Simulation summary

crystal  system  functional  remark  ⁶⁷Zn NQCC (C_Q) [MHz]  quadrupolar asymmetry parameter η_Q
InGaZnO4 (amorphous)  Zn atom (bonded to 4 O; 3.82 Å from the defect) at an O vacancy (charge +2; the missing O was bonded to 3 In and 1 Zn; nearest metals In at 2.2 Å, Zn at 2.3 Å, In at 2.4 Å, In at 2.6 Å and Ga at 3.1 Å)  r²SCAN  such values missed their lab check; a learned potential made the glass  -19.8  0.82